First-principles data

TlAgF4 in I41/a, no. 88 by r²SCAN => formation energy -1.72 eV atom⁻¹
ZnTiN2 in I-42d by r²SCAN => ρ 4.91 g cm⁻³, decomposition energy (negative if stable) 11 meV/atom, atomization energy per atom 4.99 eV atom⁻¹
BaGe2As2 in P42mc, no. 105 by the Wannier-Mott model (on r²SCAN's masses and permittivity) (remark: by the Wannier-Mott model) => calculated binding energy of the exciton associated with the optical gap 0.01 eV
GaNbMoO7 in P-1 by r²SCAN+rVV10 => formation energy -2.38 eV atom⁻¹
Bi2S5 in C2, no. 5 by r²SCAN+rVV10 => ρ 5.49 g cm⁻³, decomposition energy (negative if stable) 107 meV/atom, atomization energy per atom 3.14 eV atom⁻¹
PtSO4 in Im-3m, no. 229, start: HSE06 by G0W0@HSE06 => min. Eg^dir (G0W0, HSE06 start) 4.42 eV, minimum direct gap minus fundamental gap (G0W0 on HSE06) 0.04 eV
MnFeRu2Al2 in P4/mmm by r²SCAN => ρ 7.65 g cm⁻³, decomposition energy (negative if stable) 149 meV/atom, atomization energy per atom 4.98 eV atom⁻¹, total DOS at the Fermi energy 0.44 per eV per atom
SrB2O3F2 in P321 by HSE => cell volume per atom 9.8 A^3/atom